GGA-PBEsol predicts that Pt3Mg in Cmmm has an electronic density of states near the Fermi level (within about 0.4 eV) of 0.653 states/eV per atom.
HSE06 gives Ge-site Mn (Mn_Ge) (site 3 of 3) in triclinic CaGe2O5 (1/8 substitution) a calculated largest gap near EF of 2.725 eV, a calculated energy gap between occupied and unoccupied states of 2.725 eV, a M_tot per cell of 3 μB and a maximum local spin moment of 2.513 μB.
HSE06 gives SnPbTe2 in R3m a unit cell dimension a of 4.446 Å, a lattice constant c of 24.45 Å, a calculated density of 6.917 g/cc, an average nearest-neighbour interatomic distance of 3.064 Å and a closest atom–atom distance of 3.031 Å.
optB86b-vdW predicts that the (100) ordered PbS0.75Se0.25 surface in Pmmn (t_film = 10.5 Å) has an E_vac − E_CBM of 4.49 eV.
TM gives a neutral vacant Se site (Va_Se) (next to 4 Ni) in Ni5AuSe8 in F-43m (supercell of 28 atoms) an electronic density of states near the Fermi level (within about 0.4 eV) of 0.595 states/eV per atom.
MACE-MPA-0 (machine-learned potential) gives Zn-site Cu (Cu_Zn) (6-fold site) in ordered inverse spinel TiZn2O4 (1/8 substitution) a substitution energy of 2.02 eV.
r²SCAN predicts that a neutral W-on-Al antisite in Nb2WAlC2 in P63mc (48-atom cell) has an electronic density of states near the Fermi level (within about 0.4 eV) of 0.384 states/eV per atom.
HSE06 predicts that the (010) MoZrSi surface in Pnma (t_film = 5.2 Å) has a calculated E_gap of 0.00 eV.
r²SCAN predicts that the (110) Cu8Sb surface in I4/mmm (t_film = 11.0 Å) has an E_vac − EF of 4.56 eV.
HSE06 predicts that a neutral P vacancy in Sc8P3Te3S in R-3m (30-atom cell) has an electronic density of states near the Fermi level (within about 0.4 eV) of 0.406 states/eV per atom.
r²SCAN-L predicts that S-site Br (Br_S) (3-fold site) in AlTa4S8 in F-43m (12.5% Br-doped) has an electronic density of states near the Fermi level (within about 0.4 eV) of 0.176 states/eV per atom.
GGA-PBEsol gives the (010) Mo6Nb2Ti surface in P-1 (t_film = 13.3 Å) an electronic density of states near the Fermi level (within about 0.2 eV) of 0.813 states/eV per atom.